{"formula": "thermal ALD of Ir on Ir(111) using Ir(CH2CHCH2)3 and HCHO", "case": "doses: 10 Pa for 2 s then 100 Pa for 10 s, with 5 s purges", "xc": "a mean-field microkinetic model on optB88-vdW//rev-vdW-DF2 (worse than guessing on published processes)", "remark": "this model missed its lab check; the precursor already loosens a ligand as it lands; the model has no sink for the precursor's carbon, so any that stays limits growth; no growth of Ir, with solid C favoured; that may be false, as this functional puts deposition too far uphill", "net Ir atom uptake per ALD cycle at 100 °C [atoms/nm²]": 0.022}